Formula  Symmetry  Case  Method  Result
CrRh2Sn  I4/mmm, no. 139  +2% uniaxial strain along [110]  optB86b-vdW  DOS within ~0.4 eV of EF 0.619 states/eV per atom; max. atomic spin moment ms 2.816 μ_B; strain energy Es 4.015 meV atom⁻¹; uniaxial stress (+ tensile, − compressive) 4.160 GPa
Mo2IrCu  Fmmm  -  LDA  DOS within ~0.4 eV of EF 0.980 states/eV per atom